substitutional Ni on the Pt site adjacent to a Se vacancy in freestanding single-layer 1T-PtSe2 by hybrid DFT (HSE06) (remark: may be a broken-symmetry spin state; such sites, shapes and spins missed their lab check) → net spin moment (charge 0) 0.0 μB, net spin moment (charge -1) 1 μB, net spin moment (charge -2) 2 μB
Si(OH)F2–OSiH3 + H2O (aqueous Si–O cleavage, SiO2 cluster model), associative route in pure H₂O, 6 explicit waters in addition to the reactants by ωB97M-V/C-PCM//B3LYP-D4 (remark: this method missed its lab check) → Gibbs energy barrier at 25 °C (largest rise from the reactants or any minimum reached first) 36.0 kJ/mol, log10 of the Eyring rate per bond in s⁻¹ (25 °C, in pure water) 6.5
HfSiO4 (I41/amd), complex of a Si-on-Hf antisite defect and substitutional Al on the Si site, charge -2, spin 1/2, about C1 symmetry, nucleus: O with 1 Si at 1.59 Å and 1 Hf at 2.07 Å, 2.75 Å from the atom with the most spin by hybrid DFT (HSE06) → net p spin on the atom (in its PAW sphere) 0.021 electrons
MFM capacitor at V = 0 (film: Pca21 Hf0.5Zr0.5O2 (001), both electrodes: IrO2 (100) with O termination), 8 cation planes thick, ordered alloy, rutile IrO2 strained to fit the film, abrupt single-domain model, polarization counted from cubic fluorite, with 1/2 O removed and 1/2 F added for each outermost cation at its top interface, polarized away from the top interface by RPBE on r2SCAN+rVV10 geometries (remark: not checked against measurements; the reference film became distorted at an interface; includes any change in the interface's reconstruction) → energy change from the stoichiometric interface (relative to O2 and F2 at 0 K, uncorrected) -1.23 eV per O replaced